DFT results

The (110) surface of IrInO4 [I41md] (9.3 Å film) was studied in TM (remark: doubtful: it includes the strain energy of another functional's geometry), where its γ$_{surf}$ equals 1.4 J/m^2.